Crystal & Symmetry & Case & Theory & Ta site moment, m(Ta) [μB] & V$_{rel}$ [Å^3] & d$_{min}$(Ta-C) [angstrom] & d$_{min}$(Ta-Al) [angstrom] \\
\hline
V$_2$AlC (vanadium aluminium carbide) & #194 & Ta$_{V}$ & r2SCAN & 0 & 5.7 & 2.11 & 2.74 \\